Computed values

- Sr₂In₆Si (P3̄m1): AM05 (remark: doubtful: it includes the strain energy of another functional's geometry) formation energy -0.3 eV/atom
- Mg₃Y₄Ag (P4/mmm), biaxial ε∥ = -1%, (110) plane: DFT-PBEsol volume 25 Å³/atom
- PtRu₂NiGe₄ (Pm): DFT-r2SCAN formation energy -0.3 eV/atom
- LiTlTiF₆ (P312), biaxial ε∥ = -1.5%, (0001) plane: SevenNet-0 (machine-learned potential) E(ε) − E(0) 1.140 meV per atom, mean in-plane stress (negative in compression) -0.732 GPa
- C5H5BO4 (P21/c), -2.4% biaxial strain in the (001) plane: evGW0@r²SCAN calculated minimum direct band gap 5.587 eV
- BaNiPb2 (Cmcm), +1% uniaxial strain along [100]: HSE03 calculated Eg 0.0 eV
- Mo3Au (Pm-3n): AM05 density of electronic states g(E) within roughly 0.2 eV on either side of the Fermi level 0.741 states/eV per atom
- MgY₂Ag (Fm3̄m): rSCAN density of electronic states g(E) within roughly 0.2 eV on either side of the Fermi level 0.954 states/eV per atom, mean Fermi velocity ⟨vF⟩ 3.321 10⁵ m/s
- Cu₂ZnGeSe₄ (copper zinc germanium selenide) (Fmm2): sX-LDA calculated Eg 0.9 eV; vs lab value: Cu2ZnGeSe4 (phase not stated): band gap = 1.6 eV (direct)
- Cu2PbS3 (Cc): DFT-PBEsol average nearest-neighbor distance at the 4-coordinate Pb site 2.641 Å
- CoPd3Ni4 (I4/mmm): DFT-HSE06 total magnetic moment per atom 0.8 μB/atom
- Ti₂MoCo (Fm3̄m): DFT-r2SCAN density of electronic states g(E) within roughly 0.2 eV on either side of the Fermi level 0.948 states/eV per atom, mean Fermi velocity ⟨vF⟩ 3.279 10⁵ m/s
- Sc₂AuAl₄Ge₂ (I4/mmm), in the Sc₂NiAl₄Ge₂ lattice: MS-B86bl density of electronic states g(E) within roughly 0.2 eV on either side of the Fermi level 0.380 states/eV per atom
- Cd₂Sn₂S₃Te (Cm), in the Pb₂Sn₂S₃Te lattice: DFT-HSE06 calculated Eg 1.0 eV
- Hf₄ZrS₅Se₅ (P3m1): r²SCANh calculated Eg 1.1 eV
- C₅H₇N₃O₃ (P2₁/c), under an applied pressure of 6 GPa: r²SCAN+D3(BJ) (remark: doubtful: two programs disagree under rVV10) unit-cell parameter b 14.96 Å